DFT results

Task: estimate the r2SCAN meta-GGA result for MgHfZr2 (P4/mmm).
Answer: bulk modulus K 76 GPa

Task: estimate the r2SCAN+U result for AgCuPu2O8 (P-1).
Answer: highest spin moment in any atom-centred sphere 1.99 μB